Ti2Re in P-3m1 by r²SCAN → width of the photon-energy range with indefinite permittivity 0.00 eV, metric chroma (C*) 3, lightness index L* 78.3, a* -1, b* 3, smallest principal plasma frequency ħω_p 3.57 eV
La-Ir compound La7Ir5 in C2/m by r²SCAN → width of the photon-energy range with indefinite permittivity 0.00 eV, metric chroma (C*) 2, lightness index L* 76, a* -1, b* 1, smallest principal plasma frequency ħω_p 2.69 eV
Ti8C4N3 in C2/m by r²SCAN → width of the photon-energy range with indefinite permittivity 0.00 eV, metric chroma (C*) 8, lightness index L* 72, a* 4, b* 7, smallest principal plasma frequency ħω_p 3.40 eV
PrNdSb2 in R-3m by r²SCAN → width of the photon-energy range with indefinite permittivity 0.00 eV, metric chroma (C*) 1, lightness index L* 68, a* 0.00, b* -1, smallest principal plasma frequency ħω_p 2.31 eV